DFT results

V2Ru3Ir3 (P-6m2), Cu_Ir, 1 in 9 / r²SCAN+SOC / density of states within about 0.4 eV of the Fermi energy 0.962 states/eV per atom
anti-Ruddlesden–Popper Ca4Bi2O, neutral V_Ca (14-fold site), 35-atom cell, from the pure elements / PBEsol / defect formation enthalpy ΔHf 3.22 eV
AuAg5 (110) (P4/mmm), 8.2 Å film / HSE06 / E_vac − EF 4.11 eV
CaZn2GaSi, film with its surfaces parallel to the (100) planes, about 8 Å thick (on the ordered crystal's own axes), with La for the outermost Ca / PBEsol / E_vac − EF 3.69 eV
ordered In0.8Ga0.2P0.8As0.2 (I-4m2) / PBEsol / computed minimum vertical band gap 0.425 eV
Bi5Se8 (001) (F-43m), 11.9 Å film / r²SCAN+D4+SOC / density of states within about 0.2 eV of the Fermi energy 0.393 states/eV per atom
Ru3IrCu2Al6 (P4/mmm), neutral V_Ru (14-fold site), 48-atom cell / r²SCAN / density of states within about 0.4 eV of the Fermi energy 0.417 states/eV per atom
ordered Ba2Si0.5Ge0.5Te4 (Pm) / r²SCAN / hole effective mass mh* harmonically averaged over directions 0.380 m0 / energy of mixing ΔE_mix (reference states: Ba2SiTe4 and Ba2GeTe4, both in space group P21/m) 0.469 meV per atom
AuAgSn2 (010) (P21/m), 4.3 Å film / HSE06 / computed energy band gap 0.00 eV
Y8Ge5Te (I-4), Si_Ge (site 1 of 2), 1 in 10 / HSE06 / energy of substitution 0.35 eV
Pt4Au (101) (I4/m), 10.0 Å film / r²SCAN+SOC / E_vac − EF 5.21 eV
ScCr2Te4 (C2/m) / PBEsol / lowest zone-centre optic mode frequency (negative when imaginary) 73.19 cm-1